Calculated properties

Mo(110), with half a layer of O in threefold hollows (2×1), surface Mo atom (bonded to H, O and 10 Mo, and to S of the adsorbate; 1.1 Å below the adsorbate-free surface's top heavy atom) beside reacted H2S (split into SH (on Mo) and H (on Mo)), coverage 0.89 per nm² by r2SCAN ΔSCF on r2SCAN+rVV10 geometries (remark: other products may be lower) => EB(Mo 3d5/2) (EF = 0, calibrated to one experimental line) 228.17 eV, Mo 3d5/2 core-level shift with respect to the substrate line 0.27 eV, Mo 3d5/2 initial-state shift vs. the substrate line 0.37 eV, final-state (screening) contribution to the Mo 3d5/2 binding energy shift from the substrate line -0.10 eV